Calculated properties

B3LYP predicts that Mg2BN2Cl in C2/c has a calculated bandgap energy of 5.14 eV.
MS1 predicts that Fe2PdPtNi4B4 in Amm2 has a calculated bandgap energy of 0.00 eV.
DD-r²SCANH gives SnGeSeTe in R3m (at 1.5 GPa) a calculated bandgap energy of 0.51 eV.
DFT-HSE06 gives MoRuAu in Fmm2 a calculated bandgap energy of 0.00 eV.
HISS gives YTi2N3 in P-3m1 a calculated bandgap energy of 0.00 eV.
MGGAC gives Pb5ZnS6 in P-3m1 a calculated bandgap energy of 0.56 eV.
DFT-HSE06 gives Hg4Se3Te in Pmm2 a calculated bandgap energy of 0.00 eV.
DFT-PBEsol gives ordered CuSn0.5Si0.5As2 in I-42m a calculated bandgap energy of 0.00 eV.